Relaxed structures from a DFT study of Ag at the Σ13 (431)[-111] symmetric tilt grain boundary in bcc Mo

They can include metastable forms and reference structures, such as a clean host or a free molecule. Learned potentials proposed many of the starting structures, and made any amorphous part.

A bicrystal and its third vector (AgMo159), relaxed in r2SCAN:
160
Lattice="10.9146 0 -0.0034 -4.5478 9.2756 0.0047 -0.0079 0.009 25.2151" pbc="T T T"
Mo 1.444 1.672 0.619
Mo 4.17 1.673 0.618
Mo 6.899 1.674 0.619
Mo 9.629 1.672 0.618
Mo -2.055 4.208 0.897
Mo 0.671 4.21 0.899
Mo 3.403 4.21 0.899
Mo 6.13 4.21 0.9
Mo -2.87 6.839 1.718
Mo -0.143 6.837 1.721
Mo 2.589 6.839 1.714
Mo 5.317 6.843 1.716
Mo -3.892 9.245 2.327
Mo -1.164 9.243 2.328
Mo 1.564 9.245 2.322
Mo 4.293 9.247 2.325
Mo -0.269 2.521 2.949
Mo 2.459 2.521 2.946
Mo 5.188 2.521 2.947
Mo 7.918 2.52 2.947
Mo -1.123 4.978 3.461
Mo 1.608 4.978 3.457
Mo 4.335 4.978 3.457
Mo 7.065 4.978 3.454
Mo -2.058 7.485 4.167
Mo 0.677 7.482 4.162
Mo 3.403 7.484 4.157
Mo 6.133 7.479 4.155
Mo 1.581 0.711 4.777
Mo 4.309 0.71 4.773
Mo 7.037 0.711 4.773
Mo 9.77 0.709 4.776
Mo 0.658 3.211 5.379
Mo 3.386 3.212 5.382
Mo 6.114 3.214 5.379
Mo 8.844 3.213 5.379
Mo -0.219 5.699 5.968
Mo 2.509 5.699 5.969
Mo 5.241 5.705 5.961
Mo 7.967 5.699 5.969
Mo -1.152 8.211 6.638
Mo 1.568 8.215 6.639
Mo 4.303 8.215 6.634
Mo -3.884 8.218 6.654
Mo -0.216 1.426 7.237
Mo 2.513 1.425 7.229
Mo 5.239 1.427 7.232
Mo 7.973 1.426 7.226
Mo -1.131 3.922 7.843
Mo 1.585 3.926 7.832
Mo 4.322 3.929 7.83
Mo 7.043 3.925 7.833
Mo -2.052 6.426 8.442
Mo 0.677 6.434 8.442
Mo 3.409 6.427 8.434
Mo 6.124 6.423 8.442
Mo -2.981 8.92 9.129
Mo 2.487 8.932 9.129
Mo -0.265 8.941 9.16
Mo 5.195 8.935 9.159
Mo 0.731 2.092 9.696
Mo 3.431 2.124 9.662
Mo 6.176 2.112 9.661
Mo 8.893 2.123 9.657
Mo -0.217 4.674 10.286
Mo 2.516 4.686 10.267
Mo 5.248 4.665 10.295
Mo 7.971 4.665 10.275
Mo -1.259 7.065 10.87
Mo 1.491 7.092 10.878
Mo 4.204 7.069 10.885
Mo 6.941 7.071 10.885
Mo 5.338 0.427 11.664
Mo 7.961 0.432 11.721
Mo 10.594 0.389 11.703
Ag 2.536 0.476 11.955
Mo -1.007 2.96 11.991
Mo 4.455 2.951 11.987
Mo 7.19 2.983 11.995
Mo 1.723 3.097 11.999
Mo -3.315 7.563 13.232
Mo -0.55 7.636 13.214
Mo 2.166 7.599 13.228
Mo 4.884 7.588 13.228
Mo 0.184 5.094 13.532
Mo 2.924 5.061 13.496
Mo 5.653 5.061 13.511
Mo 8.398 5.079 13.506
Mo 6.488 2.447 14.327
Mo 1.03 2.473 14.331
Mo 3.749 2.46 14.342
Mo 9.21 2.45 14.326
Mo 2.04 0.035 14.927
Mo 4.779 0.045 14.938
Mo 7.503 0.037 14.932
Mo 10.228 0.048 14.928
Mo 6.605 6.763 15.55
Mo -1.579 6.773 15.558
Mo 1.143 6.765 15.551
Mo 3.877 6.763 15.56
Mo -0.73 4.31 16.075
Mo 1.996 4.31 16.074
Mo 4.73 4.307 16.067
Mo 7.462 4.309 16.071
Mo 0.202 1.806 16.769
Mo 2.934 1.804 16.774
Mo 5.666 1.804 16.774
Mo 8.393 1.803 16.772
Mo -3.431 8.582 17.381
Mo -0.702 8.579 17.384
Mo 2.025 8.577 17.383
Mo 4.757 8.577 17.379
Mo -2.507 6.077 17.991
Mo 0.219 6.076 17.994
Mo 2.949 6.076 17.988
Mo 5.68 6.076 17.992
Mo -1.63 3.587 18.583
Mo 1.097 3.588 18.58
Mo 3.827 3.586 18.578
Mo 6.557 3.588 18.579
Mo 2.036 1.075 19.248
Mo 7.494 1.073 19.249
Mo 10.222 1.075 19.25
Mo 4.765 1.075 19.251
Mo -1.637 7.863 19.841
Mo 1.093 7.863 19.837
Mo 3.823 7.864 19.838
Mo 6.551 7.863 19.838
Mo -0.715 5.361 20.447
Mo 2.017 5.359 20.443
Mo 4.746 5.36 20.444
Mo 7.474 5.36 20.446
Mo 0.201 2.856 21.06
Mo 2.93 2.856 21.057
Mo 5.659 2.856 21.056
Mo 8.387 2.856 21.056
Mo 1.133 0.353 21.76
Mo 3.862 0.352 21.759
Mo 6.592 0.353 21.761
Mo 9.32 0.352 21.761
Mo -2.561 7.173 22.275
Mo 0.167 7.172 22.275
Mo 2.896 7.172 22.272
Mo 5.624 7.173 22.272
Mo -1.638 4.621 22.898
Mo 1.09 4.619 22.89
Mo 3.82 4.619 22.893
Mo 6.549 4.618 22.893
Mo -0.613 2.212 23.501
Mo 2.115 2.212 23.499
Mo 4.845 2.211 23.499
Mo 7.573 2.211 23.499
Mo -1.62 8.861 24.324
Mo 1.108 8.862 24.324
Mo 3.836 8.858 24.327
Mo 6.564 8.86 24.325
Mo -0.848 6.324 24.6
Mo 1.878 6.322 24.597
Mo 4.607 6.321 24.598
Mo 7.335 6.323 24.599

A bicrystal and its third vector (AgMo39), relaxed in r2SCAN:
40
Lattice="2.7287 0 0.002 0.9096 9.2756 -0.012 0.0186 -0.0345 25.2314" pbc="T T T"
Mo 1.437 1.676 0.619
Mo 0.667 4.215 0.892
Mo 2.581 6.848 1.719
Mo 1.554 9.252 2.326
Mo 2.453 2.525 2.945
Mo 1.6 4.982 3.454
Mo 3.39 7.488 4.16
Mo 1.576 0.715 4.777
Mo 0.651 3.218 5.375
Mo 2.509 5.706 5.958
Mo 1.567 8.222 6.653
Mo 2.504 1.43 7.231
Mo 1.582 3.927 7.825
Mo 0.67 6.419 8.427
Mo 2.476 8.934 9.153
Mo 0.693 2.125 9.646
Mo 2.503 4.657 10.291
Mo 1.454 7.036 10.833
Ag 0.129 0.418 11.95
Mo 1.754 2.991 11.993
Mo 2.226 7.448 13.22
Mo 2.956 4.99 13.548
Mo 1.076 2.404 14.357
Mo 3.008 9.234 14.915
Mo 1.203 6.695 15.57
Mo 2.048 4.239 16.102
Mo 0.26 1.73 16.787
Mo 2.074 8.508 17.384
Mo 3 6.007 18.01
Mo 1.148 3.514 18.599
Mo 2.086 1.003 19.264
Mo 1.141 7.794 19.852
Mo 2.067 5.288 20.464
Mo 2.978 2.783 21.074
Mo 1.182 0.281 21.773
Mo 2.946 7.101 22.287
Mo 1.143 4.547 22.913
Mo 2.164 2.138 23.514
Mo 1.16 8.788 24.333
Mo 1.926 6.25 24.615
